Compound & Space group & Theory & Compression modulus [GPa] & experiment \\
\hline
Rb2PtP2 & Cmcm & r2SCAN+rVV10 & 26 & - \\
Au (gold) & #194 & r2SCAN+rVV10 & 167 & Au (Fm-3m): bulk modulus 165 GPa \\
Na$_{5}$InO$_{4}$ & #59 & r2SCAN & 56 & - \\
CsPt2Si2 & Fmmm & r2SCAN & 41 & - \\
YTc$_{2}$ & #227 & r2SCAN & 176 & - \\
KF·4H$_{2}$O & #14 & r2SCAN+rVV10 & 23 & - \\
Y4ON3 & R-3m & r2SCAN+rVV10 & 168 & - \\
(COTe)(CO$_{2}$)$_{7}$ & #146 & r2SCAN & 3 & - \\
LiCu3SiTe2Se2 & Pnma & r2SCAN & 41 & - \\
CsNb5O13 & C2/m & r2SCAN & 81 & - \\
Zn$_{4}$PNCl$_{2}$ & #121 & r2SCAN+rVV10 & 68 & - \\
CaLaCoNiAl4 & P21/m & PBEsol & 71 & - \\
LiCd$_{2}$InSe$_{2}$S$_{2}$ & #26 & r2SCAN+rVV10 & 44 & - \\
HfNi$_{4}$Cu & #216 & r2SCAN & 202 & - \\
Dy$_{2}$Ni$_{2}$Sn & #71 & r2SCAN & 99 & - \\
MgSc5Nb6O24 & P-1 & r2SCAN & 171 & - \\